We ran rev-vdW-DF2 on SiMe3(NMe2) adsorbed on Pt(111), with a quarter layer of O in fcc hollows (2×2) (coverage 0.94 per nm², intact) and found that its shortest adsorbate–surface H–Pt distance is 1.83 Å.